Mg₂ScZrAu₂Ag₂ (space group P-4m2, #115) by r²SCAN -> volume 18.7 Å³/atom
In4As3P (space group Cm) by HSE -> volume 27.8 Å³/atom